tetragonal MnNi4Be2Ga (space group No. 129) | r²SCAN | energy of formation: -0.41 eV per atom
monoclinic Au3SbSe4 (space group No. 11) | r2SCAN+rVV10 | energy of formation: -0.05 eV per atom
orthorhombic SnSi2O5 (space group No. 33) | r2SCAN+rVV10 | energy of formation: -2.60 eV per atom
hexagonal VWN3 (space group No. 187) | r²SCAN | energy of formation: -0.59 eV per atom
monoclinic NdRuSi2 (space group No. 11) | r²SCAN | energy of formation: -0.90 eV per atom
monoclinic ZnSnS (space group No. 4) | r2SCAN+rVV10 | energy of formation: -0.58 eV per atom
tetragonal Mn2Au3 (space group No. 139) | r²SCAN | energy of formation: -0.33 eV per atom
α-manganese orthogermanate | r2SCAN+U | energy of formation: -2.01 eV per atom
tetragonal MgB50C2 (space group No. 81) | r²SCAN | energy of formation: -0.05 eV per atom
cubic Ba2NiTaO6 (space group No. 225) | r²SCAN | energy of formation: -2.71 eV per atom
monoclinic FeGa2Ti6O6 (space group No. 12) | r²SCAN | energy of formation: -2.15 eV per atom
tetragonal RbCr8O16 (space group No. 85) | r²SCAN | energy of formation: -2.22 eV per atom